Computed values

Formula  System  Theory  Remark  Charge state stable throughout the band gap of amorphous InGa3Zn2O8 [e]
In_Al near the a-Al2O3/a-InGa3Zn2O8 interface  4.8 Å into the amorphous Al2O3 from interface 2, at a site bonded to 5 O  HISS  one site in one model; shallow levels aren't counted  0.00
carbon on the oxygen site with added hydrogen near the interface of a-HfO2 on a-InGa3Zn2O8  0.1 Å into the amorphous HfO2 from interface 1  HSE  one site in one model; shallow levels aren't counted; the passivant doesn't stay bonded at the defect; includes a wider rearrangement of the stack  7